Simulation summary

Formula & Space group & Functional & Computed E$_{g}$^SOC [eV] \\
\hline
FeNiPt$_{6}$ & #123 & r2SCAN meta-GGA & 0.00 \\
MgXe$_{2}$ & #129 & r²SCAN+rVV10 & 0.00 \\
Zr$_{6}$RhAu$_{5}$ & #12 & r2SCAN meta-GGA & 0.00 \\
BaPt$_{2}$Ga & #194 & r2SCAN meta-GGA & 0.00 \\
AgTeSe$_{3}$ & #12 & r²SCAN+rVV10 & 0.00 \\
Au2InSb & Pm & r2SCAN meta-GGA & 0.00 \\
ordered Hf$_{0.5}$Ti$_{0.5}$Au$_{2}$ & #123 & r2SCAN meta-GGA & 0.00 \\
Cu$_{3}$Te$_{2}$ & #11 & HSE06 hybrid DFT & 0.00 \\